Computed values

Calculations on BaYbCdP₂ [Cmc2₁] with HSE06 hybrid DFT yield a calculated band gap of 0.8 eV.
With HSE06 hybrid DFT, we obtain for KBa₂P₅O₁₅ [Pc] a calculated band gap of 7.1 eV.